Formula	Symmetry	Case	Method	Remark	⁶⁷Zn quadrupolar coupling constant CQ [MHz]	η
wurtzite ZnO	P63mc	Ag on Zn's site next to Si on Zn's site, charge +2, spin 1/2, about C1 symmetry, nucleus: Zn with 4 O at 1.96 to 1.98 Å, 3.1 Å from the atom with the most spin	HSE06	the sign means little, as η is near 1	-5.48	0.99